formula, theory, intra-adsorbate Al–Cl bond length [Å]
Al(EtCp)Cl adsorbed on Al/Ir-terminated IrAl(110), rev-vdW-DF2, 2.14